{"formula": "Mg6GeO8", "sg": "No. 225", "xc": "TPSS", "ΔEf [eV atom⁻¹]": -2.63}
{"formula": "SrLaAg2Sb2", "sg": "No. 164", "xc": "DFT-PBEsol", "bulk resistivity at room temperature [uOhm cm]": 61.1}